{"formula": "BiCdTe (bismuth cadmium telluride)", "sg": "R-3m", "xc": "r²SCAN+D4", "formation energy [eV atom⁻¹]": -0.27}
{"formula": "TiSnO4 (titanium tin oxide)", "sg": "P2/c", "xc": "DFT (PBEsol)", "formation energy [eV atom⁻¹]": -2.41}
{"formula": "ScHf2P (scandium hafnium phosphide)", "sg": "Pnma", "xc": "r2SCAN meta-GGA", "formation energy [eV atom⁻¹]": -0.84}
{"formula": "Pd4In2S (palladium indium sulfide)", "sg": "P4/mmm", "xc": "r2SCAN meta-GGA", "formation energy [eV atom⁻¹]": -0.34}
{"formula": "ThC2 (thorium carbide)", "sg": "C2/c", "xc": "r²SCAN+rVV10", "formation energy [eV atom⁻¹]": -0.39, "expt.": "ThC2 (monoclinic, C2/c): formation enthalpy -117.2 kJ/mol (298 K)"}
{"formula": "RbFeZnAs2 (rubidium iron zinc arsenide)", "sg": "I-4m2", "xc": "r2SCAN meta-GGA", "formation energy [eV atom⁻¹]": -0.43}
{"formula": "Ag2WS4 (silver tungsten sulfide)", "sg": "I-4", "xc": "r2SCAN meta-GGA", "formation energy [eV atom⁻¹]": -0.38}
{"formula": "KBaHg2Sn2 intermetallic", "sg": "P-6m2", "xc": "r2SCAN meta-GGA", "formation energy [eV atom⁻¹]": -0.44}
{"formula": "BiZnTe", "sg": "R-3m", "xc": "r²SCAN+D4", "formation energy [eV atom⁻¹]": -0.27}
{"formula": "SnWO4 (tin tungsten oxide)", "sg": "Pnma", "xc": "r²SCAN+rVV10", "formation energy [eV atom⁻¹]": -1.96, "expt.": "SnWO4 (phase not stated): formation enthalpy -1163 kJ/mol (298 K)"}
{"formula": "YRu2", "sg": "Fd-3m", "xc": "r2SCAN meta-GGA", "formation energy [eV atom⁻¹]": -0.29}
{"formula": "KYO2 (potassium yttrium oxide)", "sg": "Fd-3m", "xc": "r2SCAN meta-GGA", "formation energy [eV atom⁻¹]": -2.97}
{"formula": "ZrTiCH", "sg": "P3m1", "xc": "r2SCAN meta-GGA", "formation energy [eV atom⁻¹]": -0.77}
{"formula": "Tl2CaO4 (thallium calcium oxide)", "sg": "Cmc21", "case": "spin-unpolarized", "xc": "r2SCAN meta-GGA", "formation energy [eV atom⁻¹]": -1.49}
{"formula": "TiSe3 (titanium selenide)", "sg": "P21/m", "xc": "r²SCAN+D4", "formation energy [eV atom⁻¹]": -0.97}
{"formula": "ScRhGe (scandium rhodium germanide)", "sg": "Pnma", "xc": "r²SCAN+rVV10", "formation energy [eV atom⁻¹]": -1.06}